Simulation summary

PBEsol predicts that tetragonal Hf<sub>3</sub>CB<sub>2</sub> (I4/mmm, No. 139) has an enthalpy of formation of -0.61 eV atom⁻¹.
RPA@r2SCAN gives rhombohedral BaInPdCd (R3m, No. 160) an enthalpy of formation of -0.49 eV atom⁻¹.